Simulation summary

HSE gives the C_Si–V_Si pair in α-quartz SiO2 in P3221, trigonal (remark: C_Si–v_Si(-4) may not be converged; C_Si–v_Si can rearrange into a lower defect; some electrons of C_Si(-2) may be the host's own; the host may rearrange around C_Si(-2); v_Si(-4) may not be converged) a binding energy for Fermi level at the conduction band minimum (positive = bound) of 0.59 eV.
HSE predicts that an O_i center in TaLuO4 in I41/a, tetragonal has a transition level ε(2+/0) measured from the VBM of 0.87 eV, a transition level ε(2+/0) measured down from the CBM of 5.13 eV, a transition level ε(0/2−) measured from the VBM of 2.51 eV and a transition level ε(0/2−) measured down from the CBM of 3.50 eV.